K3Tl3CaI8 (space group R-3m) / r2SCAN+rVV10 / mean energy of the filled iodine 5p states measured from the valence band edge: -1.33 eV
cubic Cs2RbCeCl6 (space group Fm-3m) / r2SCAN+U / mean energy of the filled cerium 4f states measured from the valence band edge: -0.28 eV / number of electrons in occupied 3p states per Cl atom: 5.6 / mean energy of the filled chlorine 3p states measured from the valence band edge: -3.11 eV
monoclinic CsKHfSe3 (space group C2/c) / r2SCAN+rVV10 / mean energy of the filled selenium 4p states measured from the valence band edge: -1.73 eV
tetragonal CuIn5S8 (space group P-42m) / r²SCAN / mean energy of the filled sulfur 3p states measured from the valence band edge: -3.22 eV
triclinic GaHI4 (space group P-1) / r2SCAN+rVV10 / mean energy of the filled iodine 5p states measured from the valence band edge: -1.57 eV
trigonal KNaNpBr6 (space group P-31c) / r2SCAN+U / mean energy of the filled bromine 4p states measured from the valence band edge: -1.14 eV
monoclinic LaAgTeSe (space group P2_1/c) / r2SCAN+rVV10 / mean energy of the filled tellurium 5s states measured from the valence band edge: -11.10 eV / number of electrons in occupied 5p states per Te atom: 4.6 / mean energy of the filled tellurium 5p states measured from the valence band edge: -2.47 eV / number of electrons in occupied 4p states per Se atom: 4.6 / mean energy of the filled selenium 4p states measured from the valence band edge: -2.69 eV
TlTi2Cl6 (space group C2/m) / r2SCAN+U+rVV10 / mean energy of the filled chlorine 3p states measured from the valence band edge: -4.20 eV
monoclinic Rb2AsHCl6 (space group Cm) / r2SCAN+rVV10 / mean energy of the filled hydrogen 1s states measured from the valence band edge: -5.80 eV / number of electrons in occupied 3p states per Cl atom: 5.5 / mean energy of the filled chlorine 3p states measured from the valence band edge: -2.09 eV
monoclinic Ba2GeAs2 (space group P2_1/c) / r2SCAN+rVV10 / mean energy of the filled arsenic 4s states measured from the valence band edge: -9.91 eV / number of electrons in occupied 4p states per As atom: 4.4 / mean energy of the filled arsenic 4p states measured from the valence band edge: -1.75 eV
orthorhombic Na2CaSnAs2 (space group Pmc2_1) / r2SCAN+rVV10 / mean energy of the filled arsenic 4p states measured from the valence band edge: -2.08 eV
monoclinic MnSnI4 (space group C2/m) / r2SCAN+U+rVV10 / mean energy of the filled iodine 5p states measured from the valence band edge: -2.55 eV
orthorhombic RbPbBr3 (space group Pnma) / r2SCAN+rVV10 / mean energy of the filled bromine 4p states measured from the valence band edge: -1.61 eV
monoclinic Na3Cd2SbS6 (space group C2/m) / r²SCAN / mean energy of the filled sulfur 3p states measured from the valence band edge: -1.90 eV
rhombohedral PbBrCl (space group R-3m) / r2SCAN+rVV10 / mean energy of the filled chlorine 3p states measured from the valence band edge: -2.04 eV
tetragonal Cs3Pb2I5Br2 (space group I4/mmm) / r2SCAN+rVV10 / mean energy of the filled iodine 5p states measured from the valence band edge: -1.75 eV / number of electrons in occupied 4p states per Br atom: 5.6 / mean energy of the filled bromine 4p states measured from the valence band edge: -1.81 eV